DFT results

* Nb$_{8}$SrO$_{14}$ (space group Pbam, orthorhombic), temperature: 300: HSE06 lattice thermal conductivity along the c axis at 300 K (BTE, HSE06) 5.14 W/mK
* lithium calcium germanate (space group I$\bar{4}$2m, tetragonal): DD-r²SCANH with spin-orbit coupling calculated E$_{g}$ 7.95 eV
* Pd$_{2}$Mg (space group Pnma, orthorhombic): r²SCAN ρ$_{ph}$(300 K) along the best-conducting direction (r2SCAN, SOC-corrected where applicable) 4.15 μΩ·cm
* In$_{2}$Ag$_{2}$TeS$_{3}$ (space group C2, monoclinic): Boltzmann equation in r²SCAN off-diagonal fraction κ$_{OD}$/κ$_{L}$ at 300 K (BTE, r2SCAN) 11.88 %, lattice thermal conductivity anisotropy ratio κ$_{max}$/κ$_{min}$ at 300 K (BTE, r2SCAN) 1.40, lattice thermal conductivity along the least conductive direction at 300 K (BTE, r2SCAN) 0.67 W/mK, average phonon linewidth-to-frequency ratio at 300 K from the Boltzmann transport equation with r2SCAN 4.33 %, lattice thermal conductivity (κ$_{xx}$ + κ$_{yy}$ + κ$_{zz}$)/3 at 300 K in r2SCAN 0.79 W/mK
* SrSbO$_{2}$Cl (space group Cmcm, orthorhombic): r²SCAN+rVV10 bulk modulus B$_{0}$ 59 GPa
* In3Ga5O12 (space group Ia-3d): r²SCAN, averaged at 300 K, over all directions mean hole effective mass m$_{h}$* 8.01 m₀
* BaMg2Cl6 (space group P-31m): r²SCAN bulk modulus B$_{0}$ 33 GPa
* SnGaInO$_{5}$ (space group P2/m, monoclinic): Boltzmann equation in r²SCAN off-diagonal fraction κ$_{OD}$/κ$_{L}$ at 300 K (BTE, r2SCAN) 2.93 %, lattice thermal conductivity anisotropy ratio κ$_{max}$/κ$_{min}$ at 300 K (BTE, r2SCAN) 3.38, lattice thermal conductivity along the least conductive direction at 300 K (BTE, r2SCAN) 7.18 W/mK, average phonon linewidth-to-frequency ratio at 300 K from the Boltzmann transport equation with r2SCAN 1.01 %, isotropic average of the lattice thermal conductivity tensor at 300 K (Boltzmann transport, r2SCAN meta-GGA) 14.01 W/mK